[r2SCAN] NiPdCu8In2 (Immm, No. 71): cell volume per atom = 13.3 Å³/atom
[r2SCAN] NaMgLa2 (Pmm2): cell volume per atom = 32.8 Å³/atom
[LDA+U] zinc-blende ZnS (F-43m), -2% biaxial strain in the (110) plane: strain energy per atom = 7.738 meV per atom, mean biaxial stress (tension positive) = -3.319 GPa
[PET-OMat-S (machine-learned potential)] Zn2Si (Fm-3m, No. 225): bulk modulus B0 = 69 GPa
[OFR2] ScVO3 (R3c, No. 161) (remark: doubtful: it includes the strain energy of another functional's geometry): ΔHf = -3.03 eV/atom
[PBEsol+SOC] SrScIr4 (F-43m, No. 216): density of electronic states g(E) within roughly 0.2 eV on either side of the Fermi level = 0.926 states/eV per atom
[r2SCAN] Pd2CuSn2 (P-3m1): cell volume per atom = 18.4 Å³/atom
[r²SCAN+D3(BJ)-ATM] YScPdCu (F-43m, No. 216): ΔHf = -0.56 eV/atom